DFT results

H-terminated diamond(111), neutral As atom on C's site, in-plane supercell area 0.88 nm² by r2SCAN+rVV10 (remark: a carrier lies partly on the slab's underside) -> Bader charge of the As atom (in the top atomic layer, without that site's H) 0.93 e
ordered Mg0.25Zn0.75Se (P-43m), As at the Mg position, atomically ordered alloy by DFT (r2SCAN) -> Bader charge on As for defect charge state q = +2 0.65 e, Bader charge on As for defect charge state q = +1 0.66 e, Bader charge on As for defect charge state q = 0 0.43 e, Bader charge on As for defect charge state q = -1 0.20 e
ordered Ga0.5Al0.5Sb (P-4m2), As at the Ga position, atomically ordered alloy by r2SCAN+rVV10 -> Bader charge on As for defect charge state q = +2 -0.33 e, Bader charge on As for defect charge state q = +1 -0.23 e, Bader charge on As for defect charge state q = 0 -0.13 e